Within GGA-PBE, CrMnTe2 (#123) is found to have an electronic density of states near the Fermi level (within about 0.2 eV) of 0.492 states/eV per atom, a mean carrier speed at the Fermi energy of 5.767 10⁵ m/s, a spin polarisation in the vicinity of the Fermi level of 28.08 % and a largest local magnetic moment (spin contribution) of 4.255 μB. cobalt aluminide (CoAl) (#156) was studied in GGA-PBEsol, where its Drude ħω_p (c-axis component) equals 4.952 eV, its product of resistivity and electron mean free path, averaged over directions equals 8.955 10⁻¹⁶ Ω m², its ρλ perpendicular to the c-axis equals 8.384 10⁻¹⁶ Ω m² and its ρ0 × λ (∥ c) equals 10.37 10⁻¹⁶ Ω m². Within LDA, ordered Zr0.5Ti0.5S2 (#164) ((0001) biaxial strain, ε = -2.4%) is found to have a ΔE vs. the undeformed cell of 12.59 meV atom⁻¹ and a mean in-plane stress σ∥ (positive = tensile) of -4.664 GPa. gallium phosphide (GaP) was studied in GGA-PBEsol, where its one-third of the trace of the high-frequency dielectric tensor equals 10.60, its direction-averaged n(0) equals 3.256 and its ne − no equals 0.000. As measured, it has an electronic permittivity of 9.1 (cubic) and a refractive index of 3.3 (at 650 nm).